First-principles data

formula	symmetry	case	experiment	functional	remark	result
purple plague (AuAl2)	Fm-3m	(311) surface, 12.7 Å film	bulk AuAl2 (Fm-3m): band gap = 0 eV (a metal, no gap)	r²SCAN+SOC	-	computed bandgap energy 0.00 eV
VPt3Zn2	-	(110)-oriented film, thickness ≈ 8 Å, indexed as {110} in the underlying tetragonal cell, Ni substituted for the outermost Pt	-	PBEsol	-	average distance from each atom to its closest neighbor 2.506 Å; thickness between the outermost atoms 5.819 Å; nearest-neighbor distance between a substituted site and the rest of the film 2.442 Å
(110)-oriented TiMoAl4 surface	Imma, orthorhombic	8.2 Å slab	-	r2SCAN	-	density of states within about 0.2 eV of the Fermi energy 0.540 states/eV per atom; spin polarization around the Fermi energy -4.92 %; maximum atom-resolved spin moment 1.042 Bohr magnetons
(10-10)-oriented TaZn3 surface	P63/mmc, hexagonal	11.9 Å slab	-	HSE06	-	density of states within about 0.2 eV of the Fermi energy 0.322 states/eV per atom
PuSi	Pnma, orthorhombic	-	-	r2SCAN	-	computed bandgap energy 0.00 eV
MgZn2WN4	I-42m, tetragonal	-	-	DD-RSH-CAM	-	computed largest gap near EF 4.314 eV; computed ε(lowest unoccupied) − ε(highest occupied) 4.314 eV
elpasolite-type K2LiFeF6	Fm-3m	-	-	PBEsol+DMFT	-	maximum long-time d-shell magnetic moment in the paramagnetic phase 4.801 Bohr magnetons; maximum equal-time d-shell moment 4.819 Bohr magnetons
Ti5TaCo6	-	(010) film, about 12 Å thick ({110} on the underlying cubic axes), with Pt for the outermost Co	-	r2SCAN	doubtful	vacuum work function 4.40 eV
A15 Ti3Ir	Pm-3n	Sb substituting for Ti, 1 in 24	-	r2SCAN	-	density of states within about 0.4 eV of the Fermi energy 1.168 states/eV per atom
AsP5	-	Sb_{P} (site 2 of 5) in a sheet, 1 of 25 replaced	-	HSEsol	-	computed largest gap near EF 1.387 eV; computed ε(lowest unoccupied) − ε(highest occupied) 1.387 eV
Hg4Zn4SeSTe6	P1, triclinic	-	-	r2SCAN	-	enthalpy of mixing ΔH_mix from the Cm end members Hg2Zn2STe3 and Hg2Zn2SeTe3 0.002 meV/atom
2H-MoTe2	P63/mmc, hexagonal	Ti_{Mo}, 1 of 8 replaced	-	HSE06	doubtful: it includes the strain energy of another functional's geometry	energy of substitution -0.40 eV